r2SCAN+rVV10 predicts that P$_{2}$O$_{5}$ (phosphorus pentoxide) (space group P321) has a density of 2.72 g cm⁻³, a decomposition energy (negative if stable) of 77 meV/atom and an E$_{coh}$ of 5.13 eV atom⁻¹. In experiments on P4O10 (phase not stated), the density is 2300 kg/m³ (298 K) and the cohesive energy is 1612.8 kcal/mol (298 K, crystalline, thermochemical).
DFT (r2SCAN) predicts that Bi$_{2}$ThO$_{4}$F$_{2}$ (space group I4/mmm) has a density of 9.38 g cm⁻³ and an E$_{coh}$ of 5.27 eV atom⁻¹.
DFT (r2SCAN) gives ScNbB$_{4}$ (space group P6/mmm) a density of 5.27 g cm⁻³, an E$_{coh}$ of 6.81 eV atom⁻¹ and a density of states at the Fermi level of 0.15 per eV per atom.
r2SCAN+rVV10 predicts that FeSbO$_{4}$ (iron antimonate) (space group I4$_{1}$md) has a density of 6.10 g cm⁻³, a decomposition energy (negative if stable) of -76 meV/atom and an E$_{coh}$ of 4.86 eV atom⁻¹. In the lab, FeSbO4 (rutile, P42/mnm) shows a density of 6 g/cm³ (powder).
r2SCAN+U+rVV10 predicts that MnTiBr$_{5}$ (space group C2/m) has a density of 4.27 g cm⁻³ and a decomposition energy (negative if stable) of 8 meV/atom.
DFT (PBE) gives KCrI$_{3}$ (space group Pnma) a density of 4.35 g cm⁻³, a decomposition energy (negative if stable) of 91 meV/atom, an E$_{coh}$ of 2.53 eV atom⁻¹ and a density of states at the Fermi level of 0.23 per eV per atom.
r2SCAN+rVV10 gives Ba5As3H (space group P63/mcm) a density of 5.25 g cm⁻³, a decomposition energy (negative if stable) of -29 meV/atom and an E$_{coh}$ of 3.79 eV atom⁻¹.
r2SCAN+rVV10 gives Ir2Se2BrCl (space group Pmm2) a density of 8.22 g cm⁻³ and an E$_{coh}$ of 4.32 eV atom⁻¹.
DFT (r2SCAN) gives MnWF6 (space group R-3) a density of 5.17 g cm⁻³, a decomposition energy (negative if stable) of 59 meV/atom and an E$_{coh}$ of 4.77 eV atom⁻¹.
DFT (r2SCAN) predicts that CsFeO$_{3}$ (space group Pbcm) has a density of 4.14 g cm⁻³, a decomposition energy (negative if stable) of 81 meV/atom and an E$_{coh}$ of 4.20 eV atom⁻¹.
DFT (r2SCAN) predicts that LaMg$_{2}$H$_{7}$ (space group P4$_{1}$2$_{1}$2) has a density of 3.38 g cm⁻³ and an E$_{coh}$ of 2.80 eV atom⁻¹. Experiment gives LaMg2H7 (P41212) a density of 3.349 g/cm³.
r2SCAN+rVV10 gives KLi2EuTe4 (space group I4mm) a density of 5.15 g cm⁻³, a decomposition energy (negative if stable) of 2 meV/atom, an E$_{coh}$ of 3.28 eV atom⁻¹ and a density of states at the Fermi level of 0.54 per eV per atom.